Computed values

crystal	system	method	remark	²H QCC (C_Q) [MHz]	electric-field-gradient (EFG) asymmetry η
amorphous InGaZnO₄ cooled from the melt at 270 K/ps	H atom (of a hydroxyl; nearest O at 0.975 and 2.03 Å; its O has In at 2.10 Å (which has 5 O), Zn at 2.14 Å (4 O), Zn at 2.23 Å (4 O)) at interstitial H (charge +1; as a hydroxyl; nearest metals Zn at 2.3 Å, Zn at 2.6 Å, In at 2.7 Å, Ga at 2.7 Å and Zn at 2.7 Å)	LAK on r2SCAN geometries	such values missed their lab check, which had only other elements; a learned potential made the glass	0.266	0.06
amorphous GaZnO_x (Ga/Zn = 1/1)	H atom (neighbours Ga at 1.65 Å (which has 3 O), Zn at 1.84 Å (3 O); nearest O at 2.63 and 2.71 Å) at an O vacancy holding one H (charge -1; as H on metal; the missing O was bonded to 2 Ga and 2 Zn; nearest metals Ga at 1.7 Å, Zn at 2.1 Å, Ga at 2.3 Å, Zn at 2.4 Å and Zn at 2.8 Å)	LAK on r2SCAN geometries	such values missed their lab check, which had only other elements; a learned potential made the glass; it may ionize in a larger cell; metals trap two of the electrons	0.066	0.31
amorphous InGaO_x (In/Ga = 2/1)	H atom (neighbours Ga at 1.59 Å (which has 3 O); nearest O at 2.61 and 2.66 Å) at an O vacancy holding two H (charge +2; as one H on metal and a hydroxyl; the missing O was bonded to 1 In and 2 Ga; nearest metals Ga at 2.0 Å, Ga at 2.1 Å, In at 2.4 Å, In at 3.0 Å and Ga at 3.7 Å)	HSE06 on r2SCAN geometries	such values missed their lab check, which had only other elements; a learned potential made the glass	0.072	0.16